Simulation summary

r2SCAN+rVV10 run on wurtzite-type GaN with scandium substituted on 16.7% of the cation sites, (0001) film at +2% biaxial strain, one quasi-random Ga40Sc8N48 cell, single domain (remark: not checked against measurements) finished: piezoelectric constant e33 = 1.68 C m⁻², piezoelectric constant e31 = -0.35 C m⁻², piezoelectric constant e15 = -0.18 C m⁻², e31,f piezoelectric coefficient of a substrate-clamped film = -1.02 C m⁻²
PBE0-D3(BJ)//ωB97X-D3(BJ) run on dissociative electron ionisation of an isolated YCl2(NCO) molecule into YCl2⁺, neutral NCO and 2 outgoing electrons (remark: not checked against measurements) finished: E_th (thermochemical, 0 K) = 11.81 eV
r2SCAN with semicore states run on InGaZnO4 quenched into the amorphous state at 3 K ps⁻¹, In atom (bonded to 5 O at 1.98 to 2.32 Å), defect-free, quenched sample 3 (remark: such values missed their lab check, which had only other elements; a learned potential made the glass) finished: ¹¹⁵In NQCC (C_Q) = -278 MHz
r2SCAN+rVV10 run on amorphous Al2O3 surface at a coverage of 7.2 F atoms per nm², Si atom (bonded to 2 H and 2 Cl) of intact adsorbed SiH2Cl2, coverage 0.90 per nm² (remark: one small patch, and a learned potential made the glass; the surface is metastable, as it has a lower form) finished: bond length d(Si-H) = 1.46 Å, minimum Si–Cl bond length = 2.03 Å, Si-Cl bond length (max) = 2.13 Å, Δz above the uppermost heavy atom of the adsorbate-free surface = 1.2 Å